With LDA (VWN), we obtain for Mo substituting for Nb in WC-type NbN (P-6m2) (25% Mo) a DOS within ~0.4 eV of E_F of 0.275 states/eV per atom. Calculations on Np2Se5 (P42/nmc) with PBEsol yield a DOS within ~0.4 eV of E_F of 1.780 states/eV per atom and a spin polarisation near the Fermi level of 91.84 %. With vdW-DF2, we obtain for lead on the silver site (PbAg) (next to 5 Ag and 7 Au) in Au7Ag5 (C2/m) (1 in 15) a DOS within ~0.4 eV of E_F of 0.274 states/eV per atom. Calculations on the neutral hydrogen interstitial (H_i) in Hf2AlN MAX phase (32-atom cell) with r2SCAN yield a DOS within ~0.4 eV of E_F of 0.321 states/eV per atom. With PBEsol, we obtain for neutral titanium on the molybdenum site (TiMo) in Ti4MoSi3 (Cmmm) (32-atom cell) a DOS within ~0.4 eV of E_F of 0.799 states/eV per atom. With OFR2, we obtain for BaScP2O8 (P-3m1) a DOS within ~0.4 eV of E_F of 0.679 states/eV per atom. Calculations on indium on the copper site (InCu) in orthorhombic SrCuO2 (1 in 8) with r²SCAN+rVV10 (remark: doubtful: this method may have relaxed the cell to another structure than the given one) yield a DOS within ~0.4 eV of E_F of 0.243 states/eV per atom. Calculations on Zr3TiTe12 (Cm) with rVV10 yield a DOS within ~0.4 eV of E_F of 0.365 states/eV per atom and a mixing energy relative to ZrTe3 and TiTe3 in the P21/m structure of 5.165 meV/atom. With r²SCAN+rVV10, we obtain for a neutral Ge-on-Ru antisite in MgRuCoGe (F-43m) (32-atom cell) a DOS within ~0.4 eV of E_F of 0.356 states/eV per atom. Calculations on a neutral Ag vacancy in Sr2PdAg (P21/m) (32-atom cell) with PBEsol yield a DOS within ~0.4 eV of E_F of 0.485 states/eV per atom. With HSE06, we obtain for Cu2Cr3TaS8 (R-3m) (remark: not the ground state) a DOS within ~0.4 eV of E_F of 0.020 states/eV per atom and a largest on-site spin moment of 2.964 μ_B. With revTPSS, we obtain for neutral interstitial lanthanum (La_i) in LaPt3Al2 (Cmcm) (24-atom cell) a DOS within ~0.4 eV of E_F of 0.450 states/eV per atom. Calculations on a neutral silver vacancy defect (VAg) (next to 11 Ag and 1 Pd) in PdAg8 (I4/mmm) (27-atom cell) with HSE06 yield a DOS within ~0.4 eV of E_F of 0.201 states/eV per atom. With r2SCAN, we obtain for Sn4C2PSe (Amm2) a DOS within ~0.4 eV of E_F of 0.187 states/eV per atom. With GFN1-xTB (tight binding), we obtain for gamma-Ti3O5 (C2/c) a DOS within ~0.4 eV of E_F of 1.609 states/eV per atom. Calculations on Co3Si (P63/mmc) with r²SCAN+SOC yield a DOS within ~0.4 eV of E_F of 1.070 states/eV per atom. Calculations on platinum on the silver site (PtAg) (6-fold site) in LaAg5 (P6/mmm) (1 in 30) with HSE06 yield a DOS within ~0.4 eV of E_F of 0.483 states/eV per atom. Calculations on iridium on the nickel site (IrNi) in L12 PtNi3 (Pm-3m) (1 in 24) with LDA yield a DOS within ~0.4 eV of E_F of 1.603 states/eV per atom, a spin polarisation near the Fermi level of -42.64 %, a total magnetization of the cell of 17.67 μ_B and a largest on-site spin moment of 0.745 μ_B. Calculations on Ba2Au3Ge (Pmm2) with HSE06 yield a DOS within ~0.4 eV of E_F of 0.423 states/eV per atom. With r²SCAN+SOC, we obtain for platinum on the niobium site (PtNb) (site 2 of 2) in NbSe2 (P63/mmc) (1 in 16) (remark: doubtful: the cells may differ in a second way, such as a distortion that only some of them made, so their differences needn't come from the stated change) a DOS within ~0.4 eV of E_F of 0.488 states/eV per atom. Calculations on hafnium on the zirconium site (HfZr) in ZrGa2 (Cmmm) (8.33% Hf) with r2SCAN (remark: doubtful: the k-mesh, or the interpolation on it, may be too coarse) yield a DOS within ~0.4 eV of E_F of 0.335 states/eV per atom. With r²SCAN+SOC, we obtain for NbMo7 (R-3m) a DOS within ~0.4 eV of E_F of 0.510 states/eV per atom. Calculations on lanthanum on the yttrium site (LaY) in YMnNi4 (F-43m) (1 in 4) with PBEsol yield a DOS within ~0.4 eV of E_F of 0.836 states/eV per atom, a spin polarisation near the Fermi level of -33.36 %, a total magnetization of the cell of 21.77 μ_B and a largest on-site spin moment of 3.846 μ_B. Calculations on Co5Ni3 (Cmmm) with r2SCAN yield a DOS within ~0.4 eV of E_F of 0.882 states/eV per atom, a spin polarisation near the Fermi level of -70.06 % and a largest on-site spin moment of 1.982 μ_B. Calculations on bismuth on the tin site (BiSn) (site 3 of 3) in Ni5Sn7 (I4mm) (1 in 21) with HSE06 yield a DOS within ~0.4 eV of E_F of 0.320 states/eV per atom. With r²SCAN+rVV10, we obtain for CaCoPdGe2 (I-4m2) a DOS within ~0.4 eV of E_F of 0.494 states/eV per atom, a spin polarisation near the Fermi level of -3.68 % and a largest on-site spin moment of 1.305 μ_B. With r2SCAN, we obtain for a neutral magnesium vacancy defect (VMg) (next to 9 Mg and 3 Ni) in Mg5Ni (P-62m) (36-atom cell) a DOS within ~0.4 eV of E_F of 0.461 states/eV per atom. Calculations on β-NbPt3 with PBEsol yield a DOS within ~0.4 eV of E_F of 0.522 states/eV per atom. With HSE03, we obtain for a neutral silver vacancy defect (VAg) (site 2 of 2) in CaAg2TeSe4 (Imma) (32-atom cell) a DOS within ~0.4 eV of E_F of 0.394 states/eV per atom. With BEEF-vdW, we obtain for a neutral B interstitial in Zr2PdGe2 (P4/mbm) (30-atom cell) a DOS within ~0.4 eV of E_F of 0.422 states/eV per atom. Calculations on ruthenium on the aluminum site (RuAl) (next to 8 Al and 3 Mn) in rhombohedral Mn5Al8 (1 in 16) with LDA (remark: doubtful) yield a DOS within ~0.4 eV of E_F of 0.855 states/eV per atom, a spin polarisation near the Fermi level of -16.66 %, a total magnetization of the cell of 14.22 μ_B and a largest on-site spin moment of 2.475 μ_B. Calculations on V3P (Pm-3n) with r2SCAN yield a DOS within ~0.4 eV of E_F of 0.733 states/eV per atom.